Ag2MgSbSe4 [I-4] was studied in r2SCAN+rVV10, where its mass density equals 5.08 g/cc.
Within r2SCAN meta-GGA, La2ZnAs4 [P-4m2] is found to have a mass density of 6.36 g/cc.
Sr₂Au₅Zn₂ [P4/mmm] was studied in r2SCAN meta-GGA, where its mass density equals 11 g/cc.
Ca₅P₃F [P6₃/mcm] was studied in r2SCAN meta-GGA, where its mass density equals 2.71 g/cc.
Zr₂Ni₂Rh [P4/mbm] was studied in r2SCAN meta-GGA (remark: elastically unstable), where its mass density equals 8.60 g/cc.
La₈Co₃Ir₂ [C2/m] was studied in r2SCAN meta-GGA, where its mass density equals 7.29 g/cc.
Within r2SCAN meta-GGA, Y₄InSi [P2₁/m] is found to have a mass density of 5.04 g/cc.
Within r2SCAN meta-GGA, Ti₆FeZn₂ [P6̄2m] is found to have a mass density of 5.52 g/cc.
Ni₂CoSe₆ [C2/m] was studied in r2SCAN+rVV10 (remark: elastically unstable), where its mass density equals 6.26 g/cc.
Within r2SCAN meta-GGA, La2CuAu3Ge4 [P-4m2] is found to have a mass density of 9.93 g/cc.
Within r2SCAN+rVV10, cesium hydride [Cmcm] (remark: elastically unstable) is found to have a mass density of 3.94 g/cc. When CsH (Fm-3m) is measured, the density is 3.4 g/cm³ (298 K).
Ca₂In₄Bi₃ [C2/m] was studied in r2SCAN+rVV10, where its mass density equals 7.60 g/cc.
BaY2CoO5 [Pnma] was studied in r2SCAN+U, where its mass density equals 6.06 g/cc.
Within r2SCAN meta-GGA, AlPO4 [P-1] is found to have a mass density of 1.65 g/cc. Experiment gives AlPO4 (berlinite, P3121) a density of 2.57 g/cm³.
NpFe₄Al₈ [I4/mmm] was studied in r2SCAN meta-GGA, where its mass density equals 5.88 g/cc.
rhombohedral perovskite lanthanum manganite was studied in r2SCAN+U, where its mass density equals 6.65 g/cc. In experiments on it, the density is 6.785 g/cm³ (trigonal R-3c, polycrystal, XRD Rietveld).